Computed values

Crystal & Case & Theory & Remark & Quadrupole coupling C_Q of ¹⁷O [MHz] \\
\hline
non-crystalline Ga-Zn oxide of metal composition Ga:Zn = 2:1 & O atom (bonded to 3 Ga; 2.22 Å from the defect) at an O vacancy with one H 2.6 Å away (charge -1; as H on metal; the missing O was bonded to 3 Ga; the metals nearest to the vacant site are Ga at 1.4 Å, Ga at 1.6 Å, Ga at 2.2 Å, Ga at 3.4 Å and Zn at 3.4 Å) & HSE06 on r2SCAN geometries & such values missed their lab check; a learned potential made the glass; metals trap two of the electrons & 6.39 \\
non-crystalline In-Ga oxide of metal composition In:Ga = 1:1 & O atom (bonded to 2 In and 1 Ga; 3.65 Å from the defect) at interstitial H (charge -1; as a hydroxyl; nearest metals Ga at 2.5 Å, In at 2.5 Å, In at 2.7 Å, In at 2.7 Å and In at 2.8 Å) & LAK on r2SCAN geometries & such values missed their lab check; a learned potential made the glass; it may ionize in a larger cell; metals trap two of the electrons, and in HSE06 such forms are almost never as stable as charge +1; includes a lasting rearrangement of the glass & 2.79 \\